compound; space group; system; theory; result; experimental value
tetragonal GeO2; No. 141; -; PBEsol; "density 5.508 g/cm³; mean distance to the nearest neighbour 1.878 Å; lattice constant a 3.722 Å; lattice constant c 9.106 Å; mean distance from the Ge site to its 6 nearest neighbours 1.895 Å"; GeO2 (tetragonal, P42/mnm): density = 6.24 g/cm³
cubic Rb; No. 225; -; PBEsol; "density 1.637 g/cm³; mean distance to the nearest neighbour 4.968 Å; lattice constant a 7.026 Å; shortest distance from Rb to another atom 4.968 Å"; Rb (cubic, Im-3m): density = 1.53 g/cm³
tetragonal Pb3Sr5; No. 139; -; r2SCAN; "density 6.013 g/cm³; mean distance to the nearest neighbour 3.707 Å; lattice constant a 7.533 Å; lattice constant c 10.31 Å; mean distance from Sr to its 12 nearest neighbours 3.727 Å; mean distance from Pb to its 12 nearest neighbours 3.727 Å"; -
ZnTe; F-43m; -1% biaxial strain in the (001) plane; PBEsol; "density 5.797 g/cm³; mean distance to the nearest neighbour 2.619 Å; shortest distance from Te to its first shell of neighbours 2.619 Å; longest distance from Te to its first shell of neighbours 2.619 Å"; unstrained ZnTe (cubic, F-43m): density = 5.72 g/cm³ (298 K)
rhombohedral CVZr; No. 160; -; PBEsol; "density 6.314 g/cm³; mean distance to the nearest neighbour 2.111 Å; lattice constant a 3.139 Å; lattice constant c 14.26 Å; mean distance from the V site to its 3 nearest neighbours 2.021 Å"; -
trigonal CMoN2Nb2; No. 156; -; PBEsol; "density 8.466 g/cm³; mean distance to the nearest neighbour 2.187 Å; lattice constant a 2.923 Å; lattice constant c 8.532 Å; mean distance from the Mo site to its 6 nearest neighbours 2.170 Å"; -
tetragonal AlCo2Ta; No. 123; -; PBEsol; "density 10.84 g/cm³; mean distance to the nearest neighbour 2.500 Å; lattice constant a 2.778 Å; lattice constant c 6.466 Å; mean distance from the Ta site to its 12 nearest neighbours 2.685 Å"; -
trigonal CdTe2Zn; No. 156; -; PBEsol; "density 5.797 g/cm³; mean distance to the nearest neighbour 2.679 Å; lattice constant a 4.422 Å; lattice constant c 7.324 Å; mean distance from the Cd site to its 4 nearest neighbours 2.780 Å"; -
TaMoC2; P-3m1; -; PBEsol; "density 11.50 g/cm³; mean distance to the nearest neighbour 2.216 Å; lattice constant a 2.974 Å; lattice constant c 5.673 Å; mean distance from the Mo site to its 6 nearest neighbours 2.204 Å"; -
fluorite CdF2; No. 225; +0.8% biaxial strain in the (001) plane; r2SCAN; "density 6.271 g/cm³; mean distance to the nearest neighbour 2.347 Å; shortest distance from F to its first shell of neighbours 2.347 Å; longest distance from F to its first shell of neighbours 2.347 Å; strain normal to the (001) plane -0.627 %"; unstrained CdF2 (Fm-3m): density = 6.382 g/cm³ (293 K)
Ti3NbH8; Pm-3m; -; PBEsol; "density 4.726 g/cm³; mean distance to the nearest neighbour 1.904 Å; lattice constant a 4.413 Å; mean distance from Ti to its 8 nearest neighbours 1.901 Å; mean distance from Nb to its 8 nearest neighbours 1.941 Å"; -
cubic Nb3W; No. 225; -; PBEsol; "density 11.37 g/cm³; mean distance to the nearest neighbour 2.799 Å; lattice constant a 6.464 Å; mean distance from Nb to its 8 nearest neighbours 2.799 Å; mean distance from W to its 8 nearest neighbours 2.799 Å"; -
tetragonal Mo2Nb; No. 139; -; PBEsol; "density 9.854 g/cm³; mean distance to the nearest neighbour 2.730 Å; lattice constant a 3.169 Å; lattice constant c 9.560 Å; mean distance from the Nb site to its 8 nearest neighbours 2.770 Å"; -
tetragonal O8PbSrW2; No. 82; -; PBEsol; "density 7.461 g/cm³; mean distance to the nearest neighbour 1.928 Å; lattice constant a 5.444 Å; lattice constant c 11.87 Å; mean distance from Pb to its 8 nearest neighbours 2.602 Å; mean distance from Sr to its 8 nearest neighbours 2.582 Å"; -
AgCuSn2; P3m1; -; r2SCAN; "density 8.158 g/cm³; mean distance to the nearest neighbour 2.749 Å; lattice constant a 3.263 Å; lattice constant c 9.027 Å; mean distance from the Sn site to its 12 nearest neighbours 3.207 Å"; -
CuAu-I AlAs2Ga; -; -; PBEsol; "density 4.482 g/cm³; mean distance to the nearest neighbour 2.457 Å; lattice constant a 4.014 Å; lattice constant c 5.669 Å; mean distance from the As site to its 4 nearest neighbours 2.457 Å"; -